Relaxed structures from a DFT study of In on Ga's site at the P core of the 90° Shockley partial in GaP (F-43m)

They can include metastable forms and reference structures, such as a clean host or a free molecule. Learned potentials proposed many of the starting structures, and made any amorphous part.

The defect in the dipole's cell (Ga287InP288), relaxed in r2SCAN:
576
Lattice="18.8726 -18.9398 0.0166 21.1277 18.9398 -0.0294 0 0 15.4207" pbc="T T T"
Ga 21.849 -15.377 0.011
P 15.075 -13.01 0.009
Ga 17.309 -12.219 0.01
P 17.278 -9.854 0.007
P 10.573 -9.827 0.02
Ga 19.509 -9.071 0.006
P 19.544 -6.708 0.006
P 26.16 -6.72 0.002
Ga 28.376 -5.966 0.021
Ga 8.265 -5.869 0.015
Ga 21.771 -5.92 0.003
P 34.834 -3.65 -0.006
P 21.889 -3.556 0.001
P 28.44 -3.597 0.016
P 8.176 -3.51 0.012
Ga 3.655 -2.751 0.012
Ga 17.499 -2.753 0
Ga 24.116 -2.769 -0.005
P 17.834 -0.405 0
Ga 1.051 0.4 0.014
Ga 7.592 0.393 0.047
P 34.087 2.715 0
P 20.329 2.76 -0.004
P 13.812 2.886 -0.009
Ga 16.003 3.606 0
Ga 22.566 3.564 -0.007
Ga 36.313 3.566 -0.013
P 16.074 5.949 0.006
P 22.683 5.924 -0.003
P 29.435 6 0.03
Ga 18.279 6.721 -0.002
Ga 24.922 6.707 0.002
Ga 31.699 6.728 -0.001
P 11.669 9.047 -0.01
P 18.297 9.074 0.003
P 24.956 9.074 -0.002
Ga 13.877 9.809 0.027
Ga 20.506 9.868 -0.006
Ga 27.19 9.877 0.009
P 20.465 12.229 -0.01
P 27.164 12.244 -0.007
Ga 16.049 12.941 -0.005
Ga 22.679 13.022 -0.013
P 22.566 15.383 -0.023
Ga 18.124 16.149 -0.022
P 3.296 -0.398 0.066
In 29.411 3.466 0.095
P 13.852 12.156 0.069
Ga 30.661 -2.895 0.222
Ga 13.388 0.587 0.232
P 31.264 -0.601 0.74
Ga 11.164 0.584 1.292
P 33.328 -0.599 1.639
P 11.774 -3.422 1.788
P 10.554 2.829 1.824
P 16.329 -16.168 1.934
Ga 18.547 -15.368 1.938
P 18.431 -13.01 1.935
P 25.043 -12.982 1.912
Ga 13.918 -12.248 1.939
Ga 20.649 -12.224 1.933
P 13.913 -9.861 1.932
P 20.615 -9.863 1.931
P 27.219 -9.862 1.915
Ga 16.158 -9.066 1.937
Ga 22.829 -9.071 1.931
Ga 29.44 -9.144 1.928
P 29.432 -6.808 1.936
P 16.197 -6.693 1.94
P 22.858 -6.713 1.929
P 9.452 -6.62 1.939
Ga 18.444 -5.913 1.935
Ga 25.075 -5.941 1.927
Ga 11.713 -5.807 1.873
P 25.168 -3.579 1.922
P 4.823 -3.524 1.947
P 18.57 -3.548 1.939
Ga 33.749 -2.922 1.933
Ga 20.817 -2.751 1.926
Ga 27.381 -2.826 1.938
Ga 14.126 -2.694 1.903
P 27.712 -0.465 1.872
P 21.138 -0.397 1.909
Ga 23.399 0.402 1.864
Ga 37.755 0.413 1.893
P 4.073 2.765 1.92
P 17.04 2.76 1.927
P 23.669 2.758 1.921
Ga 32.877 3.436 1.949
Ga 25.938 3.522 1.935
Ga 6.243 3.611 1.888
Ga 19.251 3.557 1.928
Ga 12.716 3.668 1.897
P 32.796 5.842 1.918
P 19.361 5.917 1.927
P 26.055 5.899 1.923
P 12.765 5.996 1.924
Ga 8.37 6.738 1.873
Ga 14.98 6.714 1.933
Ga 21.579 6.717 1.926
P 14.986 9.057 1.949
P 21.614 9.081 1.924
P 28.329 9.096 1.948
Ga 17.188 9.843 1.932
Ga 23.84 9.876 1.925
P 17.149 12.197 1.932
P 23.811 12.242 1.918
Ga 19.346 13.002 1.919
Ga 26.039 13.053 1.924
P 19.233 15.361 1.906
Ga 21.426 16.17 1.903
P 21.105 18.531 1.904
Ga 9.442 -9.014 1.954
Ga 31.627 -6.058 2.04
Ga 7.058 -2.68 1.978
P 14.638 -0.381 1.977
Ga 4.448 0.408 1.978
Ga 16.834 0.396 1.952
Ga 28.302 6.713 1.978
P 6.733 -0.326 2.098
P 31.586 -3.718 2.174
P 30.571 2.596 2.183
Ga 29.877 0.332 2.404
P 11.317 -0.347 3.52
Ga 26.602 0.383 3.748
Ga 34.302 0.388 3.716
Ga 26.118 -9.116 3.848
P 12.815 -6.629 3.833
Ga 24.118 -2.769 3.846
Ga 10.757 -2.639 3.768
P 24.394 -0.41 3.821
P 36.596 -0.414 3.76
Ga 1.072 0.405 3.839
P 13.743 2.764 3.813
P 7.283 2.888 3.836
Ga 15.949 3.543 3.849
Ga 36.319 3.557 3.831
Ga 9.48 3.655 3.768
P 22.694 5.926 3.849
P 9.468 5.995 3.794
Ga 11.673 6.742 3.849
Ga 24.936 6.717 3.849
P 24.976 9.093 3.849
P 20.457 12.217 3.846
P 27.217 12.305 3.849
Ga 22.67 13.013 3.843
P 22.551 15.372 3.832
Ga 18.123 16.169 3.825
P 19.653 -16.173 3.864
Ga 21.859 -15.377 3.867
P 15.074 -13.02 3.862
P 21.747 -13.02 3.861
Ga 17.308 -12.225 3.861
Ga 23.952 -12.23 3.854
P 10.56 -9.862 3.872
P 17.281 -9.861 3.86
P 23.91 -9.878 3.856
Ga 19.511 -9.075 3.858
Ga 12.795 -9.021 3.853
P 26.117 -6.776 3.855
P 19.549 -6.712 3.857
Ga 28.337 -6.096 3.863
Ga 15.082 -5.871 3.865
Ga 21.774 -5.918 3.855
Ga 8.338 -5.763 3.873
P 28.327 -3.775 3.853
P 21.894 -3.556 3.851
P 34.839 -3.621 3.876
P 15.18 -3.501 3.874
P 8.358 -3.352 3.874
Ga 3.633 -2.761 3.864
Ga 17.471 -2.739 3.865
P 3.298 -0.403 3.861
P 17.827 -0.391 3.914
Ga 13.527 0.387 3.887
Ga 20.079 0.402 3.868
P 27.075 2.715 3.869
P 34.078 2.739 3.852
P 20.337 2.761 3.855
Ga 22.572 3.56 3.851
P 16.046 5.904 3.859
P 29.427 5.86 3.916
Ga 18.257 6.693 3.854
Ga 31.68 6.681 3.855
P 11.666 9.077 3.856
P 18.285 9.052 3.855
Ga 13.886 9.8 3.884
Ga 20.495 9.855 3.852
Ga 27.213 9.921 3.865
P 13.869 12.137 3.925
Ga 16.048 12.96 3.865
Ga 29.408 3.468 4.014
Ga 30.444 -2.937 4.111
Ga 7.728 0.582 4.097
P 29.875 -0.635 4.668
Ga 9.947 0.576 5.162
P 27.796 -0.612 5.518
P 33.418 -0.466 5.69
Ga 37.731 0.402 5.699
P 10.521 2.822 5.679
Ga 12.722 3.574 5.747
Ga 8.374 6.73 5.738
P 21.118 18.541 5.732
P 16.314 -16.176 5.789
Ga 18.538 -15.378 5.791
P 18.423 -13.017 5.791
P 25.042 -12.981 5.795
Ga 13.95 -12.211 5.789
Ga 20.644 -12.23 5.79
P 20.608 -9.869 5.788
P 27.222 -9.864 5.776
P 13.927 -9.839 5.778
Ga 16.17 -9.058 5.785
Ga 22.822 -9.079 5.782
Ga 29.436 -9.124 5.802
Ga 9.44 -9.026 5.799
P 29.431 -6.786 5.811
P 16.209 -6.693 5.78
P 22.846 -6.724 5.784
P 9.45 -6.631 5.797
Ga 25.061 -5.967 5.783
Ga 18.453 -5.913 5.784
Ga 11.708 -5.814 5.779
P 18.582 -3.553 5.78
P 25.131 -3.613 5.783
P 4.799 -3.549 5.785
P 11.76 -3.424 5.777
Ga 27.339 -2.92 5.764
Ga 20.828 -2.753 5.78
Ga 33.732 -2.833 5.789
Ga 7.019 -2.694 5.783
Ga 14.083 -2.676 5.823
P 21.156 -0.401 5.786
Ga 4.293 0.4 5.819
Ga 16.68 0.403 5.834
Ga 23.385 0.417 5.767
P 4.069 2.768 5.781
P 17.018 2.757 5.784
P 23.679 2.769 5.778
Ga 19.243 3.546 5.778
Ga 32.925 3.545 5.807
Ga 6.248 3.611 5.786
Ga 25.944 3.551 5.772
P 12.753 5.93 5.762
P 19.356 5.911 5.78
P 26.045 5.918 5.784
P 32.844 5.912 5.781
Ga 14.962 6.691 5.788
Ga 21.578 6.708 5.776
Ga 28.297 6.703 5.818
P 14.98 9.04 5.808
P 21.61 9.072 5.777
P 28.329 9.086 5.792
Ga 17.185 9.828 5.782
Ga 23.836 9.863 5.776
P 17.154 12.181 5.781
P 23.803 12.228 5.769
Ga 19.345 13.007 5.771
Ga 26.027 13.035 5.77
P 19.232 15.371 5.757
Ga 21.428 16.178 5.758
Ga 31.638 -6.054 5.867
P 6.48 -0.381 5.855
P 14.386 -0.325 5.942
P 30.689 2.703 5.946
P 31.608 -3.713 5.954
Ga 31.282 0.406 6.238
P 9.794 -0.373 7.37
Ga 10.402 -2.664 7.615
P 24.545 -0.408 7.633
Ga 26.848 0.387 7.585
Ga 34.535 0.372 7.57
Ga 9.495 3.625 7.623
P 19.649 -16.174 7.719
Ga 21.853 -15.376 7.721
P 15.076 -13.01 7.72
P 21.752 -13.013 7.717
Ga 17.31 -12.219 7.721
Ga 23.949 -12.19 7.71
P 10.559 -9.855 7.73
P 17.279 -9.853 7.717
P 23.923 -9.84 7.711
Ga 19.51 -9.069 7.716
Ga 26.139 -9.075 7.702
Ga 12.803 -9.047 7.709
P 12.842 -6.67 7.687
P 19.546 -6.705 7.716
P 26.16 -6.72 7.712
Ga 28.377 -5.968 7.732
Ga 8.264 -5.872 7.725
Ga 15.102 -5.898 7.71
Ga 21.774 -5.915 7.713
P 28.439 -3.599 7.727
P 34.833 -3.648 7.702
P 8.175 -3.513 7.722
P 15.229 -3.538 7.706
P 21.897 -3.55 7.711
Ga 17.498 -2.755 7.71
Ga 24.127 -2.756 7.705
Ga 3.654 -2.749 7.722
P 17.835 -0.406 7.711
P 36.739 -0.421 7.658
Ga 1.052 0.401 7.723
Ga 20.065 0.404 7.695
P 27.11 2.734 7.676
P 34.086 2.715 7.713
P 7.334 2.776 7.693
P 20.334 2.76 7.706
P 13.81 2.886 7.702
Ga 16 3.607 7.71
Ga 22.574 3.563 7.704
Ga 36.313 3.567 7.697
P 16.073 5.949 7.716
P 22.683 5.924 7.708
P 29.431 5.868 7.743
P 9.464 5.967 7.659
Ga 11.674 6.707 7.688
Ga 18.277 6.722 7.708
Ga 24.923 6.706 7.712
Ga 31.678 6.692 7.71
P 11.67 9.046 7.7
P 18.296 9.074 7.712
P 24.956 9.073 7.708
Ga 13.878 9.806 7.737
Ga 20.504 9.869 7.704
Ga 27.192 9.869 7.719
P 20.464 12.229 7.7
P 27.164 12.239 7.703
Ga 16.049 12.942 7.704
Ga 22.678 13.023 7.697
P 22.566 15.383 7.687
Ga 18.123 16.15 7.688
P 3.297 -0.396 7.776
Ga 7.592 0.392 7.758
Ga 29.414 3.478 7.801
P 13.853 12.153 7.78
Ga 30.66 -2.899 7.936
Ga 13.387 0.587 7.942
P 31.264 -0.606 8.463
Ga 11.163 0.583 9.002
P 33.33 -0.602 9.353
P 11.773 -3.425 9.497
P 10.553 2.829 9.534
P 16.336 -16.168 9.639
Ga 18.551 -15.367 9.645
P 18.432 -13.01 9.645
P 25.043 -12.982 9.623
Ga 13.918 -12.249 9.649
Ga 20.651 -12.223 9.643
P 13.911 -9.863 9.643
P 20.616 -9.862 9.641
P 27.22 -9.863 9.626
Ga 16.157 -9.066 9.647
Ga 22.829 -9.07 9.641
Ga 29.44 -9.146 9.639
P 29.432 -6.811 9.646
P 22.858 -6.712 9.639
P 9.451 -6.626 9.648
Ga 18.444 -5.913 9.645
Ga 25.074 -5.94 9.637
Ga 11.712 -5.811 9.583
P 25.167 -3.577 9.633
P 18.572 -3.548 9.649
Ga 33.751 -2.926 9.643
Ga 27.38 -2.827 9.648
Ga 14.125 -2.696 9.613
Ga 20.819 -2.748 9.636
P 27.705 -0.465 9.578
P 21.145 -0.395 9.617
Ga 23.408 0.406 9.569
Ga 37.757 0.412 9.6
P 4.074 2.765 9.631
P 17.038 2.76 9.635
P 23.695 2.76 9.621
Ga 32.844 3.438 9.64
Ga 25.976 3.524 9.629
Ga 6.244 3.61 9.599
Ga 19.249 3.557 9.634
Ga 12.714 3.668 9.608
P 32.796 5.841 9.629
P 19.36 5.918 9.636
P 26.055 5.899 9.635
P 12.764 5.995 9.635
Ga 8.37 6.738 9.583
Ga 14.979 6.713 9.644
Ga 21.578 6.718 9.635
P 21.613 9.082 9.634
P 28.335 9.072 9.647
Ga 17.188 9.842 9.642
Ga 23.838 9.876 9.633
P 17.15 12.196 9.64
P 23.81 12.242 9.628
Ga 19.346 13.002 9.629
Ga 26.038 13.054 9.63
P 19.234 15.361 9.615
Ga 21.426 16.17 9.612
P 21.107 18.531 9.613
Ga 9.441 -9.021 9.661
P 16.197 -6.694 9.65
Ga 31.628 -6.063 9.75
P 4.823 -3.523 9.656
Ga 7.057 -2.68 9.688
P 14.637 -0.382 9.686
Ga 4.448 0.409 9.688
Ga 16.833 0.396 9.661
Ga 28.311 6.681 9.675
P 14.986 9.056 9.661
P 6.734 -0.326 9.808
P 30.493 2.652 9.761
P 31.588 -3.724 9.883
Ga 29.858 0.362 10.087
P 11.316 -0.348 11.23
Ga 34.31 0.387 11.422
P 12.815 -6.628 11.543
Ga 10.757 -2.639 11.477
P 24.393 -0.41 11.531
P 36.601 -0.415 11.467
Ga 1.072 0.405 11.549
Ga 26.601 0.383 11.458
P 34.079 2.739 11.533
P 13.742 2.764 11.523
P 7.283 2.888 11.547
Ga 22.572 3.56 11.544
Ga 36.319 3.557 11.527
Ga 9.48 3.655 11.479
P 9.468 5.994 11.505
P 22.551 15.372 11.542
Ga 18.126 16.168 11.534
P 19.652 -16.174 11.574
Ga 21.858 -15.377 11.577
P 15.074 -13.02 11.571
P 21.747 -13.02 11.571
Ga 17.308 -12.225 11.571
Ga 23.952 -12.23 11.565
P 10.561 -9.86 11.582
P 17.282 -9.861 11.569
P 23.909 -9.878 11.566
Ga 19.512 -9.075 11.568
Ga 26.117 -9.117 11.558
Ga 12.796 -9.02 11.563
P 26.116 -6.777 11.565
P 19.55 -6.712 11.567
Ga 28.336 -6.098 11.572
Ga 15.083 -5.87 11.575
Ga 21.774 -5.917 11.565
Ga 8.338 -5.763 11.58
P 28.327 -3.777 11.561
P 21.894 -3.556 11.561
P 34.844 -3.627 11.584
P 15.18 -3.501 11.583
P 8.358 -3.352 11.583
Ga 3.633 -2.761 11.573
Ga 24.118 -2.769 11.557
Ga 17.471 -2.738 11.573
P 3.298 -0.403 11.571
P 17.827 -0.391 11.622
Ga 13.527 0.386 11.596
Ga 20.08 0.403 11.574
P 27.073 2.715 11.583
P 20.337 2.761 11.556
Ga 15.949 3.543 11.559
P 16.046 5.904 11.569
P 22.694 5.926 11.556
P 29.428 5.864 11.629
Ga 11.672 6.741 11.56
Ga 18.257 6.693 11.563
Ga 24.935 6.718 11.559
Ga 31.682 6.683 11.566
P 11.666 9.077 11.567
P 18.285 9.052 11.565
P 24.976 9.094 11.557
Ga 13.886 9.799 11.596
Ga 20.494 9.855 11.562
Ga 27.213 9.921 11.56
P 13.87 12.136 11.636
P 20.457 12.217 11.557
P 27.217 12.305 11.552
Ga 16.05 12.956 11.574
Ga 22.67 13.013 11.553
Ga 29.405 3.472 11.667
Ga 30.442 -2.934 11.811
Ga 7.728 0.582 11.808
P 29.873 -0.629 12.35
Ga 9.947 0.576 12.872
P 27.798 -0.612 13.225
P 33.441 -0.48 13.396
Ga 37.732 0.402 13.409
P 10.522 2.822 13.39
Ga 8.374 6.73 13.448
P 21.118 18.541 13.442
P 16.307 -16.176 13.493
Ga 18.533 -15.379 13.5
P 18.422 -13.018 13.501
P 25.041 -12.981 13.505
Ga 13.953 -12.207 13.498
Ga 20.643 -12.231 13.5
P 20.607 -9.87 13.498
P 27.222 -9.864 13.486
P 13.931 -9.834 13.488
Ga 16.172 -9.056 13.495
Ga 22.821 -9.08 13.492
Ga 29.436 -9.123 13.513
Ga 9.443 -9.017 13.507
P 29.431 -6.785 13.521
P 16.21 -6.692 13.49
P 22.845 -6.724 13.494
P 9.451 -6.625 13.506
Ga 25.062 -5.967 13.493
Ga 18.454 -5.913 13.493
Ga 11.71 -5.81 13.489
P 18.581 -3.553 13.489
P 25.131 -3.614 13.493
P 4.8 -3.55 13.494
P 11.761 -3.421 13.487
Ga 27.341 -2.92 13.471
Ga 20.825 -2.755 13.489
Ga 33.738 -2.843 13.497
Ga 7.019 -2.694 13.492
Ga 14.084 -2.674 13.532
P 21.15 -0.402 13.495
Ga 4.292 0.4 13.53
Ga 16.681 0.404 13.543
Ga 23.377 0.413 13.474
P 30.765 2.661 13.526
P 4.067 2.768 13.493
P 17.02 2.757 13.492
P 23.652 2.768 13.478
Ga 19.245 3.546 13.484
Ga 32.959 3.549 13.493
Ga 6.246 3.611 13.497
Ga 12.723 3.574 13.458
Ga 25.906 3.552 13.465
P 12.753 5.93 13.473
P 19.356 5.911 13.49
P 26.044 5.919 13.493
P 32.849 5.917 13.491
Ga 14.963 6.691 13.499
Ga 21.578 6.707 13.485
Ga 28.289 6.737 13.514
P 14.98 9.04 13.519
P 21.611 9.071 13.487
P 28.325 9.111 13.492
Ga 17.186 9.826 13.493
Ga 23.837 9.864 13.485
P 17.155 12.179 13.492
P 23.803 12.228 13.479
Ga 19.346 13.006 13.482
Ga 26.029 13.033 13.477
P 19.233 15.37 13.467
Ga 21.428 16.177 13.468
Ga 31.637 -6.049 13.576
P 6.48 -0.38 13.566
P 31.607 -3.707 13.658
P 14.387 -0.323 13.652
Ga 31.307 0.381 13.911
P 9.794 -0.371 15.081
Ga 10.403 -2.663 15.326
P 24.52 -0.427 15.346
Ga 26.812 0.353 15.301
Ga 34.539 0.371 15.282
Ga 9.495 3.625 15.333
P 19.644 -16.175 15.429
P 21.751 -13.014 15.428
Ga 23.948 -12.191 15.42
P 23.923 -9.84 15.421
Ga 26.139 -9.075 15.413
Ga 12.814 -9.031 15.419
P 12.848 -6.658 15.398
Ga 15.107 -5.892 15.421
P 15.23 -3.534 15.416
P 36.743 -0.421 15.369
Ga 20.062 0.404 15.405
P 26.976 2.69 15.383
P 7.334 2.776 15.403
P 9.464 5.967 15.37
Ga 11.675 6.708 15.398
